DFT results

Within harmonic transition-state theory on r2SCAN+rVV10//rev-vdW-DF2, the reaction Ru(Me-amd)2(CO)2* + O* → Ru(Me-amd)2(CO)* + CO2* on Ru(10-15) precovered with 5.9 O per nm² (1.69 nm² cell, Me-amd: N,N'-dimethylacetamidinate) (remark: the same calculation in rev-vdW-DF2 missed its lab check on clean surfaces' barriers; the layer rearranges into a higher form than its reference, and a lower one may exist; the search may have missed a lower arrangement of the layer; the barrier may be too low, as DFT didn't follow the whole path; DFT didn't follow the whole path; may be too fast, as any rise to the separated fragments isn't counted) is found to have a log10 of the forward reaction rate per site in s⁻¹ at unit coverages and 200 °C of -5.7, a log10 of the forward reaction rate per site in s⁻¹ at unit coverages and 300 °C of -2.5 and a log10 of the forward reaction rate per site in s⁻¹ at unit coverages and 400 °C of -0.3. the reaction Al(N(CH3)2)2(acac)* → Al(N(CH3)2)(acac)* + N(CH3)2* on Al/Cu-terminated θ-CuAl2(101) (acac: acetylacetonate) was studied in harmonic transition-state theory on RPBE//rev-vdW-DF2, where its log₁₀ of the forward rate constant k$_{f}$ (s⁻¹) at 200 °C equals 12.7, its log₁₀ of the forward rate constant k$_{f}$ (s⁻¹) at 300 °C equals 12.8, its log₁₀ of the forward rate constant k$_{f}$ (s⁻¹) at 400 °C equals 12.8, its log10 k$_{b}$ (s⁻¹ per site, unit coverages) at 300 °C equals 12.5 and its log10 of the reactive uptake coefficient per gas-surface collision at T = 300 °C equals -6.3. Within harmonic transition-state theory on optB88-vdW//rev-vdW-DF2, the reaction Rh(EtCp)(cod)* + O* → Rh(EtCp)* + cyclo[CH(O)CH2CH2CHCHCH2CH2CH]* on Rh(111) precovered with 7.6 O per nm² (1.57 nm² cell, cod: 1,5-cyclooctadiene) (remark: the same calculation in rev-vdW-DF2 missed its lab check on clean surfaces' barriers; includes a transfer of charge that depends on the cell, and is probably overstated; the layer has a lower arrangement that the search missed; the barrier may be too high, as the path starts above the reactants' lowest state; the layer rearranges into a higher form than its reference, and a lower one may exist; the search may have missed a lower arrangement of the layer; only an estimate, as no saddle converged; may be too fast, as any rise to the separated fragments isn't counted) is found to have a log10 of the forward reaction rate per site in s⁻¹ at unit coverages and 200 °C of -12.2, a log10 of the forward reaction rate per site in s⁻¹ at unit coverages and 300 °C of -7.9 and a log10 of the forward reaction rate per site in s⁻¹ at unit coverages and 400 °C of -4.8. NH$_{3}$* → NH$_{2}$* + H* on Mo(110) precovered with 3.6 PF$_{3}$/nm² (1.12 nm² cell) was studied in harmonic transition-state theory on optB88-vdW//rev-vdW-DF2 (remark: the same calculation in rev-vdW-DF2 missed its lab check on clean surfaces' barriers), where its log₁₀ of the forward rate constant k$_{f}$ (s⁻¹) at 200 °C equals 4.7, its log₁₀ of the forward rate constant k$_{f}$ (s⁻¹) at 300 °C equals 6.1, its log₁₀ of the forward rate constant k$_{f}$ (s⁻¹) at 400 °C equals 7.0 and its log10 k$_{b}$ (s⁻¹ per site, unit coverages) at 300 °C equals 0.0. Within harmonic transition-state theory on r2SCAN+rVV10//rev-vdW-DF2, the reaction SiH2SiH* → SiH2* + SiH* on Co/Si-terminated CoSi2(110) (remark: the same calculation in rev-vdW-DF2 missed its lab check on barriers; the barrier may be far too high, as the path may not begin at the reactant's lowest pose; no saddle, as the path falls straight to the products) is found to have a log₁₀ of the forward rate constant k$_{f}$ (s⁻¹) at 200 °C of 4.1, a log₁₀ of the forward rate constant k$_{f}$ (s⁻¹) at 300 °C of 5.7, a log₁₀ of the forward rate constant k$_{f}$ (s⁻¹) at 400 °C of 6.9 and a log10 k$_{b}$ (s⁻¹ per site, unit coverages) at 300 °C of 4.8. the surface reaction N$_{2}$O_ads → NO_ads + N_ads on Ir(111) with 9.7 × 10¹⁴ cm⁻² of preadsorbed O (1.03 nm² cell) was studied in harmonic transition-state theory on r2SCAN+rVV10//rev-vdW-DF2 (remark: the same calculation in rev-vdW-DF2 missed its lab check on clean surfaces' barriers; the layer rearranges into a higher form than its reference, and a lower one may exist; the search may have missed a lower arrangement of the layer), where its log₁₀ of the forward rate constant k$_{f}$ (s⁻¹) at 200 °C equals -3.6, its log₁₀ of the forward rate constant k$_{f}$ (s⁻¹) at 300 °C equals -1.1, its log₁₀ of the forward rate constant k$_{f}$ (s⁻¹) at 400 °C equals 0.6, its log10 k$_{b}$ (s⁻¹ per site, unit coverages) at 300 °C equals 5.3 and its log10 of the reactive uptake coefficient at 300 °C, excluding site blocking by the layer equals -12.9. Within harmonic transition-state theory on RPBE//rev-vdW-DF2, the reaction CHCHCHC* → CHCHC* + CH* on Mo/Si-terminated tetragonal MoSi2(110) is found to have a log₁₀ of the forward rate constant k$_{f}$ (s⁻¹) at 200 °C of -1.1, a log₁₀ of the forward rate constant k$_{f}$ (s⁻¹) at 300 °C of 1.5, a log₁₀ of the forward rate constant k$_{f}$ (s⁻¹) at 400 °C of 3.3 and a log10 k$_{b}$ (s⁻¹ per site, unit coverages) at 300 °C of -5.6. AlClF* → AlF* + Cl* on the Al-terminated NiAl(100) surface was studied in harmonic transition-state theory on rev-vdW-DF2 (remark: this method missed its lab check on barriers), where its log₁₀ of the forward rate constant k$_{f}$ (s⁻¹) at 200 °C equals 10.4, its log₁₀ of the forward rate constant k$_{f}$ (s⁻¹) at 300 °C equals 10.9, its log₁₀ of the forward rate constant k$_{f}$ (s⁻¹) at 400 °C equals 11.2 and its log10 k$_{b}$ (s⁻¹ per site, unit coverages) at 300 °C equals 6.9. Within harmonic transition-state theory on rev-vdW-DF2, AlH$_{2}$(N(CH$_{3}$)$_{2}$)* → AlH$_{2}$* + N(CH$_{3}$)$_{2}$* on Al/Ru-terminated RuAl(110) (remark: this method missed its lab check on barriers) is found to have a log₁₀ of the forward rate constant k$_{f}$ (s⁻¹) at 200 °C of 0.4, a log₁₀ of the forward rate constant k$_{f}$ (s⁻¹) at 300 °C of 2.2, a log₁₀ of the forward rate constant k$_{f}$ (s⁻¹) at 400 °C of 3.6, a log10 k$_{b}$ (s⁻¹ per site, unit coverages) at 300 °C of 10.9 and a log10 of the reactive uptake coefficient per gas-surface collision at T = 300 °C of 0.0. Within harmonic transition-state theory on rev-vdW-DF2, the reaction CCC* → C2* + C* on Al/Cu-terminated η2-CuAl(001) (axes b < c < a) (remark: this method missed its lab check on barriers) is found to have a log₁₀ of the forward rate constant k$_{f}$ (s⁻¹) at 200 °C of 2.2, a log₁₀ of the forward rate constant k$_{f}$ (s⁻¹) at 300 °C of 4.1, a log₁₀ of the forward rate constant k$_{f}$ (s⁻¹) at 400 °C of 5.5 and a log10 k$_{b}$ (s⁻¹ per site, unit coverages) at 300 °C of 3.2. Within harmonic transition-state theory on rev-vdW-DF2, the reaction H2* → 2 H* on Ni-terminated δ-Ni2Si(100) (axes b < a < c) precovered with 11.5 H per nm² (1.05 nm² cell) (remark: this method missed its lab check on clean surfaces' barriers) is found to have a log₁₀ of the forward rate constant k$_{f}$ (s⁻¹) at 200 °C of 8.2, a log₁₀ of the forward rate constant k$_{f}$ (s⁻¹) at 300 °C of 9.0, a log₁₀ of the forward rate constant k$_{f}$ (s⁻¹) at 400 °C of 9.5, a log10 k$_{b}$ (s⁻¹ per site, unit coverages) at 300 °C of 13.1 and a log10 of the reactive uptake coefficient at 300 °C, excluding site blocking by the layer of -3.9. Within harmonic transition-state theory on rev-vdW-DF2, TaCl$_{5}$(ads) → TaCl$_{4}$(ads) + Cl(ads) on Si-terminated TaSi$_{2}$(10$\bar{1}$2) at an Cl precoverage of 7.9 nm⁻² (1.53 nm² cell) (remark: this method missed its lab check on clean surfaces' barriers; the surface itself rearranges; the layer rearranges into a lower form than its reference; the layer has a lower arrangement that the search missed; the saddle has no imaginary mode on a rigid slab; counts from the reactant's rearranged layer; the top may be too high, as its layer is in a higher form than the reactant's; may include a further rebuilding of the surface; may be too fast, as any rise to the separated fragments isn't counted) is found to have a log₁₀ of the forward rate constant k$_{f}$ (s⁻¹) at 200 °C of -7.4, a log₁₀ of the forward rate constant k$_{f}$ (s⁻¹) at 300 °C of -4.1 and a log₁₀ of the forward rate constant k$_{f}$ (s⁻¹) at 400 °C of -1.7. Within harmonic transition-state theory on RPBE//rev-vdW-DF2, the reaction SiH2Cl2* → SiHCl2* + H* on Ru/Si-terminated CsCl-type RuSi(110) precovered with 2.1 tmm per nm² (0.97 nm² cell, tmm: trimethylenemethane) (remark: the surface itself rearranges; the layer rearranges into a higher form than its reference, and a lower one may exist; an adsorbed state may be short-lived; it may split as it lands) is found to have a log₁₀ of the forward rate constant k$_{f}$ (s⁻¹) at 200 °C of 11.3, a log₁₀ of the forward rate constant k$_{f}$ (s⁻¹) at 300 °C of 11.7 and a log₁₀ of the forward rate constant k$_{f}$ (s⁻¹) at 400 °C of 11.9.